Calculated properties

When PbSiCSn in R3m is calculated with rVV10, the density of states within about 0.2 eV of the Fermi level is 0.399 states/eV per atom and the mean Fermi velocity is 7.620 10⁵ m/s.

We ran GGA-PBEsol on SrCaSi in Pnma (+2% (001) biaxial strain) and found that its hole mass (harmonic mean over directions) is 0.452 m_e, its energy relative to the unstrained cell is 4.344 meV/atom and its mean in-plane stress, positive in tension is 1.180 GPa.

We ran GGA-PBE on cubic GaAs and found that its bulk modulus is 60 GPa. Measurements on it find a bulk modulus of 75.5 GPa.

We ran HSEsol on SnCSi₂O₈ in Cmmm and found that its theoretical band gap is 3.61 eV.